At the PBEsol level, randomly located nitrogen vacancy defects (V_N) in dimolybdenum nitride in I41/amd (36% of N sites, equivalent to 12.0 per 100 total lattice sites) (remark: the perfect host distorts too; even the perfect host changes shape in PBEsol, so it may not keep this structure; a cell changed shape, which a film might not allow) shows a shortest distance from N to the nearest N of 2.74 Å, a shortest distance from N to the nearest Mo of 2.03 Å and a shortest distance from Mo to the nearest Mo of 2.60 Å.